[r²SCAN+rVV10] initially bare wurtzite-structure ZnO(10-10) in which each of 3.0 O per nm² has been replaced by 2 Cl, 1.34 nm² cell (remark: a rebuilt layer, which a real surface needn't reach; from a provisional projection): mean Cl-Zn ICOHP (added Cl bonded to 2 Zn) = -1.79 eV, mean Cl-Zn bond order ICOBI (added Cl bonded to 2 Zn) = 0.26
[r²SCAN+rVV10] initially clean amorphous InGaZnO4 after adsorption of 6.0 HCl/nm², 1.16 nm² cell (remark: a rebuilt layer, which a real surface needn't reach; from a provisional projection; one patch of a glass that a learned potential made): mean Cl-Zn ICOHP (added Cl bonded to 1 Ga and 1 Zn) = -1.75 eV, mean Cl-Zn bond order ICOBI (added Cl bonded to 1 Ga and 1 Zn) = 0.26, mean Cl-Ga ICOHP (added Cl bonded to 1 Ga and 1 Zn) = -3.61 eV, mean Cl-Ga bond order ICOBI (added Cl bonded to 1 Ga and 1 Zn) = 0.44